First-principles data

DFT-LDA gives In substituting for Zn in Zr3Zn4Se in I4/mcm (1 in 16) a density of states N(E) averaged over approximately E<sub>F</sub> ± 0.4 eV of 0.498 states/eV per atom. MS-B86bl gives a neutral Zn-on-Sn antisite defect (ZnSn) (site 2 of 3) in CaSn<sub>4</sub>Sr<sub>2</sub>Zn<sub>3</sub> in P-4m2 (30-atom cell) a density of states N(E) averaged over approximately E<sub>F</sub> ± 0.4 eV of 0.317 states/eV per atom. HSE06 hybrid DFT predicts that N substituting for O (next to 2 Ta) in Sr2TaNb4O9 in P4/mmm (1 in 18) has a density of states N(E) averaged over approximately E<sub>F</sub> ± 0.4 eV of 0.104 states/eV per atom. HSE06 hybrid DFT predicts that a neutral Mg-on-Th antisite in Mg2Th in Fd-3m (24-atom cell) has a density of states N(E) averaged over approximately E<sub>F</sub> ± 0.4 eV of 0.791 states/eV per atom. r2SCAN meta-GGA predicts that a Mg-for-Ta substitution (MgTa) in CuAl2-type NiTa<sub>2</sub> (1 in 16) has a density of states N(E) averaged over approximately E<sub>F</sub> ± 0.4 eV of 0.845 states/eV per atom. HSE06 hybrid DFT gives Ag<sub>4</sub>CaY<sub>3</sub> in P4/mmm a density of states N(E) averaged over approximately E<sub>F</sub> ± 0.4 eV of 0.599 states/eV per atom. DFT-LDA gives a neutral C interstitial in NbIrCo4 in F-43m (24-atom cell) a density of states N(E) averaged over approximately E<sub>F</sub> ± 0.4 eV of 1.487 states/eV per atom, a near-E<sub>F</sub> spin polarization of -32.25 %, a total spin moment per cell of 14.14 μB and a highest spin moment of any atom of 1.016 μB. BLYP gives Nb8Mo6IrRu in Fmmm a density of states N(E) averaged over approximately E<sub>F</sub> ± 0.4 eV of 0.636 states/eV per atom. HSE06 hybrid DFT gives N<sub>2</sub>SiTi<sub>3</sub> in P6<sub>3</sub>/mmc a density of states N(E) averaged over approximately E<sub>F</sub> ± 0.4 eV of 0.282 states/eV per atom. OFR2 predicts that VIrAl2 in Fm-3m has a density of states N(E) averaged over approximately E<sub>F</sub> ± 0.4 eV of 0.544 states/eV per atom, a near-E<sub>F</sub> spin polarization of 58.13 % and a highest spin moment of any atom of 2.247 μB. TPSS predicts that C<sub>2</sub>Sn<sub>2</sub>TiZr<sub>3</sub> in P3m1 has a density of states N(E) averaged over approximately E<sub>F</sub> ± 0.4 eV of 0.424 states/eV per atom. GGA-PBEsol predicts that Cu2HgSnSTe3 in Cm has a density of states N(E) averaged over approximately E<sub>F</sub> ± 0.4 eV of 0.157 states/eV per atom.